Calculations on KBiO2 [#166] with DFT (PBE) yield a lowest optical phonon at the zone centre (negative if imaginary) of -67.72 cm⁻¹.
Calculations on a free-standing 2D crystal of tungsten disulphide (uniaxial strain of +1% parallel to the shortest primitive vector, no Poisson relaxation) with HSE06 hybrid DFT yield a calculated smallest direct gap of 2.219 eV.
Calculations on Fe2CoGa [#225] with DFT-LDA yield a density of states within about 0.2 eV of the Fermi level of 1.201 states/eV per atom, a mean Fermi velocity of 2.372 10⁵ m/s, a spin polarisation near the Fermi level of -59.38 % and a largest spin moment on one atom of 1.948 μB.
With DFT (PBE), we obtain for LaMn9P4 [I4/mcm] a formation energy of -0.5 eV per atom.
With DFT (PBEsol), we obtain for Pb3Be3S2Se4 [#99] (remark: doubtful: it includes the strain energy of another functional's geometry) a formation energy of -0.3 eV per atom.
With HSE06@PBE, we obtain for a sheet of InSe (-0.75% biaxial strain in its plane) an electron affinity of 4.3 eV.
With HSE06 hybrid DFT, we obtain for cubic LaAlO3 [Pm-3m] (+3% uniaxial strain along [110], other dimensions held) a calculated band gap of 4.5 eV. In experiments on unstrained LaAlO3 (perovskite), the band gap is 5.6 eV (d-state bandgap).
Calculations on SrMgS2 [#166] (+1% [11-20] uniaxial strain) with LAK yield a volume of 23 Å³ per atom.
With r2SCAN meta-GGA, we obtain for TiTaO4 [Cmc21] (at 5 GPa) a density of states within about 0.4 eV of the Fermi level of 0.300 states/eV per atom, a spin polarisation near the Fermi level of 83.66 % and a largest spin moment on one atom of 0.893 μB.
With DFT (PBE), we obtain for LiRhPtBi [#216] a volume of 17 Å³ per atom.
With HSE06@PBE, we obtain for GeHf2O6 [C222] (at 2 GPa) a calculated smallest direct gap of 6.258 eV.
With PET-OMat-S (machine-learned potential), we obtain for Ba3HfSn2S9 [Cmmm] a formation energy of -1.2 eV per atom.
With rigid-ion Morse (force field), we obtain for ordered Mg2Ge0.5Si0.5O4 [#156] (under biaxial strain of +1.5% in the (10-10) plane) a volume of 11 Å³ per atom.
Calculations on Mn3Ni3Ge2 [#38] with DFT (PBE) yield a volume of 12 Å³ per atom.
With PBE+D3(BJ), we obtain for ordered Hf0.5Zr0.5TaS4 [#10] (-3% [010] uniaxial strain, lateral dimensions fixed) a calculated band gap of 0.0 eV.
Calculations on In2SeS [P-3m1] with revPBE+D3(BJ) yield a formation energy of -0.6 eV per atom.